DFT results

| crystal | symmetry | system | theory | remark | result |
|---|---|---|---|---|---|
| K2SrTa2O7 | I4/mmm | -3% uniaxial strain along [110], other dimensions held | r²SCAN | - | hole mass (harmonic mean over directions) 1.948 m_e; energy relative to the unstrained cell 11.23 meV/atom; uniaxial stress, positive in tension -8.580 GPa |
| CaN6 | Fddd | -3.6% biaxial strain in the (100) plane | PBEsol | doubtful | hole mass (harmonic mean over directions) 3.965 m_e |
| C8H6S2 | P21/c, monoclinic | - | optB88-vdW | doubtful | hole mass (harmonic mean over directions) 5.020 m_e |
| indium aluminum nitride (InAl5N6) | P3m1, trigonal | - | PBEsol | - | hole mass (harmonic mean over directions) 0.778 m_e |
| CH4N2S | P-421m | - | LDA | - | hole mass (harmonic mean over directions) 1.938 m_e |
| CsHSb2MoO9 | P21/c, monoclinic | - | PBEsol | doubtful | hole mass (harmonic mean over directions) 6.856 m_e |
| strontium tin platinum oxide (Sr2SnPtO6) | Fm-3m, cubic | - | r²SCAN | doubtful: the gap is so narrow that the bands may be inverted | hole mass (harmonic mean over directions) 1.610 m_e |
| Li2BeSiTe4 | P1, triclinic | - | r²SCAN | - | hole mass (harmonic mean over directions) 0.648 m_e |
| Rb2CaSe2O8 | R-3m | -1.5% biaxial strain in the (0001) plane | PBEsol | doubtful | hole mass (harmonic mean over directions) 3.224 m_e |
| C8H5ClN4 | P-1, triclinic | - | rVV10 | doubtful: the cell isn't fully relaxed | hole mass (harmonic mean over directions) 2.030 m_e |
| SrLiSeF | P4/nmm | - | r²SCAN | doubtful | hole mass (harmonic mean over directions) 0.816 m_e |
| ordered WSe1.25Te0.75 | Cm, monoclinic | +3.6% uniaxial strain along [010], other dimensions held | rev-vdW-DF2 | - | hole mass (harmonic mean over directions) 0.986 m_e; energy relative to the unstrained cell 13.40 meV/atom; uniaxial stress, positive in tension 5.106 GPa |
| K2MgZrSe3S | C2/m, monoclinic | C2/m order with 50% unlike pairs | SCAN+rVV10 | - | hole mass (harmonic mean over directions) 0.528 m_e |
| NaMg2AlSeS3 | Cm | - | GLLB-SC | doubtful | hole mass (harmonic mean over directions) 2.019 m_e |
| BaCa3Mg4Sb4H4 | I4mm, tetragonal | - | vdW-DF2 | - | hole mass (harmonic mean over directions) 0.448 m_e |
| calcium tin oxide (CaSn2O5) | C2/c, monoclinic | - | mBJ | - | hole mass (harmonic mean over directions) 2.586 m_e |
| Ba3RhC3N3 | P63/m, hexagonal | -0.8% uniaxial strain along [11-20] | r²SCAN | - | hole mass (harmonic mean over directions) 1.395 m_e; energy relative to the unstrained cell 0.318 meV/atom; uniaxial stress, positive in tension -0.481 GPa |
| CsRbNa2Cd2O4 | C2, monoclinic | -2.4% biaxial strain in the (001) plane | r²SCAN | - | hole mass (harmonic mean over directions) 1.524 m_e; energy relative to the unstrained cell 5.449 meV/atom; mean in-plane stress, positive in tension -1.960 GPa |
| Sr4CaTe5 | R-3m | - | TM | - | hole mass (harmonic mean over directions) 0.374 m_e |
| Nb2Rh2GaBi | I-42d | - | PBEsol | - | hole mass (harmonic mean over directions) 0.435 m_e; shear modulus (Hill average) 62.01 GPa; Young's modulus (Hill average) 165.4 GPa; elastic constant C11 239.0 GPa; elastic constant C12 130.2 GPa |
| magnesium manganese selenide (MgMnSe2) | P-4m2, tetragonal | +2% biaxial strain in the (001) plane | TASK | - | hole mass (harmonic mean over directions) 0.620 m_e; largest spin moment on one atom 4.468 μB |
| vacancy-ordered double perovskite Cs2PtCl6 | Fm-3m | +1.6% uniaxial strain along [110] | HSE06 | doubtful | hole mass (harmonic mean over directions) 3.708 m_e |
| tungstia | Pbcn, orthorhombic | -2% biaxial strain in the (001) plane | PBEsol | doubtful | hole mass (harmonic mean over directions) 1.824 m_e |
| Cs2Na2NiPdSe4 | Pmm2, orthorhombic | - | r²SCAN+rVV10 | - | hole mass (harmonic mean over directions) 1.816 m_e |